| Formula | Symmetry | Functional | Result | experiment |
|---|---|---|---|---|
| LaMnON | No. 59 | r²SCAN | density 5.93 g/cm³; energy relative to the most stable decomposition products 76 meV per atom; crystal binding energy relative to isolated atoms 5.66 eV/atom | - |
| BaLa<sub>2</sub>CoS<sub>5</sub> | No. 140 | r²SCAN | density 4.86 g/cm³; energy relative to the most stable decomposition products -15 meV per atom; crystal binding energy relative to isolated atoms 5.35 eV/atom | - |
| La<sub>3</sub>MnSi<sub>6</sub> | No. 63 | r²SCAN | density 5.09 g/cm³; energy relative to the most stable decomposition products 5 meV per atom; crystal binding energy relative to isolated atoms 4.98 eV/atom; N(E<sub>F</sub>) 0.46 per eV per atom | - |
| Ag<sub>3</sub>Mg<sub>2</sub>F<sub>7</sub> | No. 139 | r²SCAN | density 5.52 g/cm³; energy relative to the most stable decomposition products 24 meV per atom; crystal binding energy relative to isolated atoms 3.99 eV/atom | - |
| LiNiN | No. 187 | PBE | density 3.38 g/cm³; energy relative to the most stable decomposition products 212 meV per atom; crystal binding energy relative to isolated atoms 3.94 eV/atom; N(E<sub>F</sub>) 0.50 per eV per atom | - |
| LiZn<sub>2</sub>AlS<sub>4</sub> | No. 111 | r²SCAN | density 3.13 g/cm³; crystal binding energy relative to isolated atoms 3.70 eV/atom | - |
| V(OH)<sub>2</sub> | No. 164 | r²SCAN+U+rVV10 | density 3.46 g/cm³; energy relative to the most stable decomposition products 77 meV per atom | - |
| Hf<sub>2</sub>SnS<sub>6</sub> | No. 164 | PBE | density 4.60 g/cm³; energy relative to the most stable decomposition products 1 meV per atom; crystal binding energy relative to isolated atoms 4.99 eV/atom | - |
| Na<sub>3</sub>AuS<sub>2</sub> | No. 167 | r²SCAN | density 3.95 g/cm³; energy relative to the most stable decomposition products -20 meV per atom; crystal binding energy relative to isolated atoms 3.16 eV/atom | - |
| CuAlSe<sub>2</sub> | No. 33 | r²SCAN | density 4.77 g/cm³; energy relative to the most stable decomposition products 7 meV per atom; crystal binding energy relative to isolated atoms 3.88 eV/atom | CuAlSe2 (chalcopyrite, I-42d): density 4.7 g/cm³ |
| Cu<sub>3</sub>Mn<sub>3</sub>O<sub>8</sub> | No. 12 | r²SCAN | density 5.70 g/cm³; energy relative to the most stable decomposition products -5 meV per atom; crystal binding energy relative to isolated atoms 4.67 eV/atom; N(E<sub>F</sub>) 0.03 per eV per atom | - |
| KBa2InS4 | Ama2 | r²SCAN+rVV10 | density 4.27 g/cm³; energy relative to the most stable decomposition products 45 meV per atom; crystal binding energy relative to isolated atoms 4.30 eV/atom | - |
| NiMnF<sub>5</sub> | No. 71 | r²SCAN+U | density 3.85 g/cm³ | - |
| Ca<sub>3</sub>PtI<sub>4</sub> | No. 164 | r²SCAN+rVV10 | density 4.81 g/cm³; energy relative to the most stable decomposition products 107 meV per atom; crystal binding energy relative to isolated atoms 3.83 eV/atom | - |
| BaNpN<sub>2</sub> | No. 194 | r²SCAN | density 9.40 g/cm³; energy relative to the most stable decomposition products -25 meV per atom; crystal binding energy relative to isolated atoms 5.25 eV/atom; N(E<sub>F</sub>) 0.51 per eV per atom | - |
| KCuO | No. 63 | PBE | density 2.94 g/cm³; crystal binding energy relative to isolated atoms 3.48 eV/atom | KCuO (KAgO type, I-4m2): density 3.32 g/cm³ (X-ray density) |